Within GGA-PBEsol, Fe2Pd4CuPt intermetallic (space group Cmmm, #65) (at 4 GPa) is found to have a magnetic moment of 0.94 μB/atom. Within optPBE-vdW, ordered CdS0.25Te0.75 (space group Pmn21, #31) is found to have an electron effective mass of 0.06 m_e. Within HSE, TiSiC2 (space group R3m, #160) (+0.5% uniaxial strain along [0001]) is found to have a calculated smallest direct gap of 2.180 eV. Within DFT-LDA, delta′-Ti2N is found to have a density of states within about 0.2 eV of the Fermi level of 0.400 states/eV per atom.